{"compound": "K2TeBr2Cl4", "space_group": "I4/m", "method": "r2SCAN+rVV10", "ionisation energy of a hydrogen-like donor [meV]": 293.8, "donor Bohr radius [Å]": 3.6, "static permittivity εs in the screened Coulomb potential of a point charge": 7.7}
{"compound": "sulvanite-type TaCu3Se4", "method": "r2SCAN", "ionisation energy of a hydrogen-like donor [meV]": 354.9, "donor Bohr radius [Å]": 2.9, "static permittivity εs in the screened Coulomb potential of a point charge": 6.8}
{"compound": "ZnAl2Se2S2", "space_group": "C2", "method": "r2SCAN", "ionisation energy of a hydrogen-like donor [meV]": 73.9, "donor Bohr radius [Å]": 12.3, "static permittivity εs in the screened Coulomb potential of a point charge": 7.9}
{"compound": "Zn2CdMg2S5", "space_group": "I-4m2, tetragonal", "method": "r2SCAN", "ionisation energy of a hydrogen-like donor [meV]": 58.7, "donor Bohr radius [Å]": 15.9, "static permittivity εs in the screened Coulomb potential of a point charge": 7.7}